gas-phase reaction Al(OtBu)3 + NH3 → Al(NH2)(OtBu)2 + tBuOH by PBE0-D3(BJ) (remark: not checked against measurements) => reaction enthalpy at 298 K 48.1 kJ/mol, reaction entropy at 298 K and 1 bar 48 J/(mol K)
N_O in amorphous In-Ga-Zn-O (In:Ga:Zn = 10:1:1), on O site, pre-defect bond distances to Ga/In/In = 1.87/2.19/2.31 Å by DD-PBE0 (remark: a learned potential made the glass; not checked against measurements, and a related check on crystals missed; one site in one model) => reaction energy of filling the O vacancy (negative if favourable) (from ½N2, charge 0 when empty and -1 when filled, Fermi level at the conduction band minimum) 0.17 eV, reaction energy of filling the O vacancy (negative if favourable) (from ½N2, charge +2 when empty and -1 when filled, Fermi level at the conduction band minimum) 0.51 eV
fluorinated α-Al2O3(1-102), with 8.2 terminal F and 8.2 bridging F per nm², etch step *AlF3 + *O + HF(g) + HF(g) → *AlF3-F + *O-H + HF(g) (HF splitting its H-F bond over AlF3 and O, with a second HF as the proton's relay), 1.22 nm² slab cell by r²SCAN+rVV10 (remark: the surface is metastable, as it has a lower form) => zero-point correction to the reaction energy (from the separated reactants to the separated products) 0.15 eV
bulk SnO₂ (P42/mnm) in which Cl substitutes for 3.12 mol% of the O (dopant density 1.7×10²¹ cm⁻³), periodic dopants (q = 0, site sym. mm2), undoped r2SCAN cell, w/o SOC by r2SCAN (remark: not checked against measurements; another form is close in energy, and other methods may prefer it) => shift of the valence band edge on doping (aligned at the host's cores) -0.032 eV, spectral weight kept by the valence band edge 94 %, share of the valence band edge on Cl 2.2 %, shift of the conduction band edge on doping (aligned at the host's cores) -0.037 eV, spectral weight kept by the conduction band edge 97 %, share of the conduction band edge on Cl 1.5 %
hydroxylated α-cristobalite SiO₂(101) (single silanols, 4.9 OH/nm²), band of the O-H stretch of hydrogen-bonded OH bonded to Si (the higher in wavenumber of 2 such; one mode per cell) at the reacting site after the step O-H* + HfCp(NMe2)3 → O-Hf(C5H5)(NMe2)2* + HNMe2, 1.6 nm² per periodic cell by rev-vdW-DF2 (remark: the product may have lower forms) => mean length of the stretching bonds 0.991 Å
zincblende CdS, carbon in an interstitial position, μi = μi(pure element) for every species by HSE06 (remark: a lower state may be missing; not checked against measurements) => formation energy with Fermi level in mid gap 4.85 eV, most stable charge with Fermi level in mid gap 1 e, formation energy with Fermi level at valence band top (charge +4) 1.64 eV, formation energy with Fermi level at valence band top (charge +3) 1.94 eV, formation energy with Fermi level at valence band top (charge +1) 3.79 eV, formation energy with Fermi level at valence band top (charge 0) 5.31 eV
reaction CoF(OH)(g) → Co(OH)(g) + F(g) by CCSD(T)//ωB97X-D3(BJ) (remark: not checked against measurements) => bond dissociation energy at 0 K 5.49 eV
interstitial C at the coincidence interface of B20 CoSi(001) with Ta-terminated WC-type TaN(0001), one solute atom per 1.54 nm², matched at 8:21 surface cells, rotated by 0°, TaN strained by -0.5% and -1.5% by RPBE (remark: the same calculation in r2SCAN missed its lab check; an idealized interface, with no sites tried inside the TaN; the interface was relaxed in a higher electronic state; a lower, rearranged form isn't counted; the host has moments that may be an artifact; the conductor would break within itself first) => Rice-Wang change in the work of separation per solute atom (negative if embrittling) (solute on the CoSi fracture surface) 0.90 eV
H2S adsorbed on hydroxylated bixbyite Y2O3(111), with 3.1 bridging OH per nm², coverage 0.52 per nm², reacted: split into SH (on Y) and H (on O), 1 S-H bond opened by r²SCAN+rVV10 (remark: not checked against measurements; other products may be lower) => reactive adsorption energy from the gas (negative if exothermic) -2.05 eV
palladium silicide PdSi [Pnma], palladium vacancy defect by r2SCAN (remark: this method missed its lab check on diffusion in compounds; a lower path may exist) => migration barrier (along a) 2.30 eV, activation energy of diffusion, formation plus migration (along a, stoichiometric crystal at 300 °C) 3.10 eV, migration barrier (along c) 2.30 eV, activation energy of diffusion, formation plus migration (along c, stoichiometric crystal at 300 °C) 3.10 eV
vacant O site near the boundary between non-crystalline HfO₂ and non-crystalline InGaZn₄O₇, 0.2 Å into the amorphous HfO2 from interface 1, total charge 0, reaction: the O vacancy + H2 → 2 H on its cations by r²SCAN+rVV10 (remark: one path at one site in one model; not checked against measurements) => reaction energy (final less initial state) -1.50 eV
titanium silicide TiSi₂ [Fddd], (011) slab, outer planes as cut: Si2/Ti2/Si2/Si2 at depths of 0.0/1.0/1.9/3.0 Å, axes: 4.8 × 8.3 × 8.5 Å by rev-vdW-DF2 (remark: not checked against measurements) => surface energy 2.11 J/m²
interstitial hydrogen in the subsurface region of stepped Mo(321), H coverage of 1.8 atoms/nm², most favorable site 2.15 to 4.3 Å beneath the surface by rev-vdW-DF2 => vibrational frequency of H in the fixed host (lowest of three modes) 1025 cm⁻¹, vibrational frequency of H in the fixed host (middle of three modes) 1455 cm⁻¹, vibrational frequency of H in the fixed host (highest of three modes) 1497 cm⁻¹
an O vacancy in amorphous In-Ga-Zn oxide (In:Ga:Zn = 1:3:6), 154-atom sample no. 2 by HISS + transition-state theory with r²SCAN prefactors (remark: a learned potential made the glass; not checked against measurements; corrected for the glass's own relaxation) => log10 of the defect's diffusivity in cm²/s (charge +2, at 100 °C) -29.8, log10 of the defect's diffusivity in cm²/s (charge +2, at 200 °C) -23.4, log10 of the defect's diffusivity in cm²/s (charge +2, at 300 °C) -19.3, log10 of the defect's diffusivity in cm²/s (charge +2, at 400 °C) -16.4
Si(100) slab with Br surface coverage of 6.8 atoms per square nanometre, built from the bare p(2×2) surface with buckled dimers, reaction HBr(g) → Br(surface) + 1/2 H2(g), 1.18 nm² slab cell by r²SCAN+rVV10 (remark: this method missed its lab check on metals) => mean reaction energy (from zero up to this coverage) -1.94 eV
Sc substituting for Al at the coincidence interface of Al3Sc(111) with Si-terminated 3C-SiC(111), SiC strained 4.1% and 4.1% to fit a 4:13 surface-cell match at 13.9°, antisite density one per 1.16 nm² by RPBE (remark: the same calculation in r2SCAN missed its lab check; an idealized interface, with no sites tried inside the SiC; the conductor would break within itself first; includes a transfer of charge that parted faces wouldn't have) => Rice-Wang change in the work of separation per antisite atom (negative if embrittling) (antisite atom on the SiC fracture surface) 0.56 eV
Al [Fm3̄m], densely packed, square-faceted A step on the (111) facet, single-layer height, without reconstruction by RPBE on rescaled PBEsol geometries (remark: not checked against measurements; not converged with the slab's thickness or the k-mesh; not resolved from the numerical error) => step-step repulsion coefficient A (in an energy per length of A/w² for terraces of width w) 183 meV Å
isolated neutral Mg–Bi diatomic system, lowest-lying state found, central collision (b = 0), energy in the centre-of-mass frame by scalar-relativistic MP2 (remark: not checked against measurements) => distance of closest approach (at 300 eV) 0.818 Å, distance of closest approach (at 1000 eV) 0.571 Å, distance of closest approach (at 3000 eV) 0.3941 Å
fragmentation Ti(CH₃)₂(a) → Ti(CH₃)(a) + CH₃(a) on (210)-oriented TiSi with silicon termination (axis convention b < c < a) by optB88-vdW//rev-vdW-DF2 (remark: this method puts whole depositions too far uphill) => reaction energy (each species adsorbed separately) 0.84 eV
periclase (MgO), substitutional indium impurity at the magnesium site, μi = μi(pure element) for every species by rev-vdW-DF2 with HSE06 band edges (remark: not checked against measurements) => formation energy with Fermi level in mid gap 3.87 eV, most stable charge with Fermi level in mid gap 1 e
O segregated at the Σ9 (114)[11̄0] symmetric tilt grain boundary in fcc Rh, A = 1.23 nm² per solute by r2SCAN (remark: not checked against measurements; the host has moments that may be an artifact; the fracture surfaces are metastable) => free-surface segregation energy from an interstitial site in bulk Rh (negative if bound) (solute at its most stable site on either fracture surface) -3.34 eV
adsorption structure of Mo(CO)₆ on unterminated cubic TaN(100), distorted, non-dissociative adsorption, θ = 0.65 nm⁻² by vdW-DF2 (remark: the thin slab distorts; the surface is metastable, as it has a lower form) => shortest bond from adsorbate C to surface Ta 2.06 Å
polar orthorhombic ZrO₂ (space group 29) with a cation-site Si fraction of 6.25%, all stresses relaxed to zero, one SQS model Zr₃₀Si₂O₆₄, homogeneous (not domain-wall) switching with polar and spacer layers swapped by r²SCAN+rVV10 => volume per cation site (at the transition state) 33.83 Å³, calculated band gap (at the transition state) 4.36 eV
SbH₂⁻ + Cl dissociation channel of electron attachment to an isolated SbH₂Cl molecule by r²SCAN-D4//ωB97X-D3(BJ) (remark: not checked against measurements) => thermochemical threshold energy at 0 K 1.92 eV